We ran DFT (PBEsol) on hexagonal Ti<sub>3</sub>Zn intermetallic [P6<sub>3</sub>/mmc] and found that its mean density of states in a window of roughly ±0.2 eV centred on E<sub>F</sub> is 1.425 states/eV per atom, its polycrystalline shear modulus in the Voigt-Reuss-Hill approximation is 50.07 GPa, its VRH-averaged elastic modulus E is 131.8 GPa, its elastic stiffness constant C<sub>11</sub> is 182.2 GPa, its elastic stiffness constant C<sub>12</sub> is 100.6 GPa and its elastic stiffness constant C<sub>13</sub> is 75.88 GPa.

When C49 HfSi<sub>2</sub> (+0.5% biaxial strain parallel to (010)) is calculated with DFT (r2SCAN), the mean density of states in a window of roughly ±0.2 eV centred on E<sub>F</sub> is 0.231 states/eV per atom, the strain energy per atom is 0.746 meV atom⁻¹ and the mean in-plane stress σ<sub>∥</sub> (positive = tensile) is 1.485 GPa.